Computed values

r2SCAN+rVV10 gives a-La₀.₅₂Nb₀.₃₃Hf₀.₁₅O₁.₉₀₅ (remark: a learned potential made the glass) a gravimetric density of 6.157 g/cc, an elastic modulus of 88.6 GPa, an average coordination number of the cations of 6.60, an average bond length of 2.301 Å and an energy of formation from the elements of -3.49 eV/atom.

r2SCAN+rVV10 gives a-Sn₀.₄₉Zn₀.₃₉Zr₀.₁₂O₁.₆₁ (remark: a learned potential made the glass) a gravimetric density of 6.191 g/cc, an elastic modulus of 123 GPa, an average coordination number of the cations of 5.38, an average bond length of 2.054 Å and an energy of formation from the elements of -1.96 eV/atom.